Simulation summary

| Crystal | Symmetry | Functional | Result | experiment |
|---|---|---|---|---|
| MnB | Cmcm | DFT (PBE) | density of states at the Fermi level 0.477 states/eV per atom; mean Fermi velocity 3.143 10⁵ m/s; spin polarisation near the Fermi level 3.20 %; largest spin moment on one atom 1.722 μB | - |
| Rb2TaCl6 | Fm-3m | r2SCAN meta-GGA | density of states at the Fermi level 1.193 states/eV per atom; shear modulus (Hill average) 7.86 GPa; Young's modulus (Hill average) 20.04 GPa; elastic constant C11 22.00 GPa; elastic constant C12 11.24 GPa; elastic constant C44 10.14 GPa | - |
| trigonal iridium ditelluride | - | rVV10 | density of states at the Fermi level 0.680 states/eV per atom; mean Fermi velocity 5.153 10⁵ m/s | - |
| Pt (platinum) | - | DFT (PBEsol) | density of states at the Fermi level 1.943 states/eV per atom; mean Fermi velocity 4.277 10⁵ m/s; shear modulus (Hill average) 66.20 GPa; Young's modulus (Hill average) 184.6 GPa; elastic constant C11 360.2 GPa; elastic constant C12 256.2 GPa | shear modulus 63.7 GPa (fcc), Young's modulus 170 GPa (fcc, 293 K), C11 347 GPa (cubic, single crystal, 298 K), C12 251 GPa (fcc) |